{"formula": "gas-phase ion-pair formation e⁻ + Ga(MeCp)Me2 → GaMe2⁺ + MeCp⁻ + e⁻", "xc": "ωB97M-V//ωB97X-D3(BJ)", "remark": "not checked against measurements", "thermochemical threshold energy at 0 K [eV]": 7.14}